In$_2$STe$_2$ (space group Cc) was studied in DFT (PBEsol), where its highest Γ-point phonon frequency of the simulation cell equals 321.6 cm^-1.

ordered PtSe$_{0.5}$S$_{0.5}$ (space group Fmmm) was studied in SG4, where its highest Γ-point phonon frequency of the simulation cell equals 401.9 cm^-1 and its formation energy referenced to the P42/mmc phases of PtS and PtSe equals 24.22 meV per atom.